Simulation summary

Q: What does DFT-HSE06 give for a Sb-vacancy complex (Sb_Si–Va_Si) in Si-I (charge -2, spin 1/2, about D3d symmetry, nucleus: Si with 4 Si at 2.36 Å, 3.84 Å from the atom with the most spin, mean of 6 alike) (remark: probably depends on the cell's size; sensitive to the k-mesh; rough, as it's sensitive to the k-mesh; the isotropic part lacks core polarization)?
A: The eigenvalue of A(²⁹Si) closest to zero is -4.20 MHz, the ²⁹Si A-tensor principal component of second-largest magnitude is -4.27 MHz and the largest-magnitude principal value of the ²⁹Si hyperfine tensor is -4.63 MHz.